First-principles data

With SevenNet-l3i5 (machine-learned potential), we obtain for a neutral vacancy on the Ag sublattice in Ba2SrAg2 [#127] (vs. pure elements, 30 atoms/cell) a formation enthalpy of 0.69 eV.

With optB88-vdW, we obtain for a neutral Sb interstitial in USb [Fm-3m] (32-atom cell, Sb-rich) (remark: doubtful: it includes the strain energy of another functional's geometry) a formation enthalpy of 2.47 eV.

With LDA, we obtain for a neutral native Zr interstitial in Zr4NbN4 [#87] (vs. pure elements, 36 atoms/cell) (remark: doubtful: it includes the strain energy of another functional's geometry) a formation enthalpy of 7.21 eV.

With PBEsol, we obtain for a neutral Fe-on-Co antisite (site 2 of 2) in Fe5Co3 [#123] (supercell of 32 atoms, under iron-rich conditions) a formation enthalpy of 0.01 eV.

Calculations on a neutral Ba-on-La antisite in BaLa2Se3 [#164] (vs. pure elements, 24 atoms/cell) with r2SCAN+D4 yield a formation enthalpy of 0.10 eV.

Calculations on a neutral Cu vacancy (site 2 of 11) in Cu11Sb3 [Pm] (28-atom cell, Cu-rich) with r2SCAN yield a formation enthalpy of -0.14 eV.

Calculations on a neutral vacancy on the Te sublattice (site 2 of 5) in a sheet of BiSb3SeTe5 (vs. pure elements, 20 atoms/cell) with r2SCAN (remark: doubtful: it includes the strain energy of another functional's geometry) yield a formation enthalpy of 1.71 eV.

With r2SCAN, we obtain for a neutral vacancy on the B sublattice in Fe7NiB4 [#38] (vs. pure elements, 36 atoms/cell) a formation enthalpy of 1.37 eV.

With HSE06, we obtain for a neutral vacancy on the O sublattice (site 1 of 4) in ordered Hf0.5Ti0.5GeO4 [#44] (vs. pure elements, 24 atoms/cell) a formation enthalpy of 4.74 eV.

Calculations on a neutral vacancy on the Te sublattice (site 5 of 7) in ordered ZnS0.125Te0.875 [#160] (vs. pure elements, 48 atoms/cell) with r2SCAN (remark: doubtful: the cells may differ in a second way, such as a distortion that only some of them made, so their differences needn't come from the stated change) yield a formation enthalpy of 3.54 eV.

Calculations on a neutral vacancy on the Sr sublattice in Sr2ZrSnO6 [#12] (vs. pure elements, 30 atoms/cell) with HSE06 (remark: doubtful: it includes the strain energy of another functional's geometry) yield a formation enthalpy of 10.58 eV.

With LDA, we obtain for a neutral native Zr interstitial in MgZr3C2 [#194] (vs. pure elements, 36 atoms/cell) (remark: doubtful: it includes the strain energy of another functional's geometry) a formation enthalpy of 0.56 eV.